Calculated properties

amorphous SiO2 surface with an OH density of 4.1 nm⁻², tris(dimethylamino)(methyl)silane adsorbed, A = 1.45 nm² per cell by transition-state theory on r2SCAN+rVV10 (remark: not checked against measurements; one patch of a glass that a learned potential made; the slab has a lower form) → Arrhenius activation energy of molecular desorption (250 °C) 1.18 eV, log10 of the prefactor of molecular desorption in s⁻¹ (250 °C) 20.4, log10 of the rate constant of molecular desorption in s⁻¹ (150 °C) 6.4, log10 of the rate constant of molecular desorption in s⁻¹ (250 °C) 9.1, log10 of the rate constant of molecular desorption in s⁻¹ (350 °C) 10.9, log10 of the rate constant of molecular desorption in s⁻¹ (450 °C) 12.2